{"compound": "TaN(001)/monoclinic HfO2(001)/TaN(001)", "system": "model's 2 Ta atoms bonded to five N, two Ta and one O in the electrode in a stack", "method": "PBEsol on r2SCAN geometries", "remark": "atoms' shifts narrowly missed their lab check; one small model of the interface; the stack has a lower, rebuilt form", "mean initial-state Ta 4f binding-energy shift (relative to the mean line inside the electrode) [eV]": 0.15, "lowest initial-state Ta 4f binding-energy shift (relative to the mean line inside the electrode) [eV]": 0.01, "highest initial-state Ta 4f binding-energy shift (relative to the mean line inside the electrode) [eV]": 0.29}
{"compound": "monoclinic HfO2(001) between TaC(001) electrodes", "system": "model's 39 Ta atoms bonded to six C in the electrode in a stack", "method": "PBEsol on r2SCAN geometries", "remark": "atoms' shifts narrowly missed their lab check; one small model of the interface", "mean initial-state Ta 4f binding-energy shift (relative to the mean line inside the electrode) [eV]": -0.03, "lowest initial-state Ta 4f binding-energy shift (relative to the mean line inside the electrode) [eV]": -0.11, "highest initial-state Ta 4f binding-energy shift (relative to the mean line inside the electrode) [eV]": 0.09}